Simulation summary

compound  space group  case  theory  result
tetragonal AcRu2As2  I4/mmm  -  DFT-r2SCAN  V/N 20 Å³ per atom
monoclinic Si3O4NF  Cm  temperature: 300  Boltzmann equation in r²SCAN  average κL (r2SCAN, 300 K) 8.43 W/m-K
Ba3SnN  Pm-3m  -  DFT-r2SCAN  ρ_calc 5.34 g/cm^3; energy relative to competing phases 68 meV/atom; atomization energy per atom 3.51 eV per atom; DOS at EF 1.25 per eV per atom
orthorhombic YGaGeO5  Pbam  -  an optimally tuned hybrid (PBE-based)  tuned SR EXX fraction 28.2 %; Wannier spread Ω of the orbital used for tuning 0.91 Å²